α-cristobalite SiO2(101) surface with 4.9 single silanol groups/nm², reaction Ge-O-H* + Ti(OMe)4 → Ge-O-Ti(OMe)3* + MeOH (next cycle's ligand exchange; following O-H* + GeCl4 → O-GeCl3* + HCl and then O-GeCl3* + H2O → O-GeCl2(OH)* + HCl and then O-GeCl2(OH)* + H2O → O-GeCl(OH)2* + HCl and then O-GeCl(OH)2* + H2O → O-Ge(OH)3* + HCl; the grafted Ge is bonded to one O of the surface), slab area 1.63 nm² per cell
functional: r²SCAN+rVV10
theoretical HOMO–LUMO gap of the thin slab before reaction (including surface states): 6.47 eV
theoretical band gap E_g of the thin slab with surface states at the transition-state geometry: 4.43 eV
theoretical band gap of the thin slab after the reaction step (surface states included, any gas-phase product removed): 4.69 eV

β-Si3N4(0001) surface with 6.0 NH2 groups and 6.0 NH groups per nm², etch step (*N)2(*NH)SiF + HF(g) + MeOH(g) → (*N)2SiF2···*NH2 + CH3OH(g) (HF adding across the Si-N back bond (to *NH), with MeOH as the proton's relay), supercell cross-section 1.50 nm²
functional: HSE06-D3(BJ)//r²SCAN+rVV10
theoretical HOMO–LUMO gap of the thin slab before the step, including surface states: 4.30 eV
vacuum-referenced highest occupied eigenvalue of the slab prior to the step: -5.05 eV
LUMO level of the slab before the etch step (E_vac = 0): -0.74 eV
theoretical band gap E_g of the thin slab after reaction (surface states included, any gas-phase product removed): 4.29 eV
vacuum-referenced energy of the slab's highest occupied state after reaction and desorption of any volatile product: -5.09 eV
E_LUMO of the reacted slab (E_vac = 0, any gas product removed): -0.80 eV

pristine α-Al2O3(0001), etch step PF3(g) → F (on 1 Al) + PF2 (on 1 Al and 1 O), with the surface's Al-O parted (PF3 breaking its P-F bond), supercell cross-section 1.37 nm²
functional: HSE06-D3(BJ)//r²SCAN+rVV10
theoretical HOMO–LUMO gap of the thin slab before the step, including surface states: 6.16 eV
vacuum-referenced highest occupied eigenvalue of the slab prior to the step: -7.43 eV
LUMO level of the slab before the etch step (E_vac = 0): -1.28 eV
theoretical energy gap E_g of the thin slab with its surface states at the transition state: 5.11 eV
theoretical post-reaction thin-slab bandgap (products adsorbed, surface states included): 6.18 eV

Si0.5Ge0.5(100)-(2×1), with one H on each dimer atom, etch step (*Ge)GeH3 → *GeH + GeH2(g) (GeH2 leaving; once the site has reacted with 2 H2), 1.22 nm² cell
functional: HSE06-D3(BJ)//r²SCAN+rVV10
remark: its k-points omit Γ, so the gap may be too wide; one random arrangement of the alloy; the saddle covers only part of the step
theoretical energy gap E_g of the thin slab with its surface states at the transition state: 2.15 eV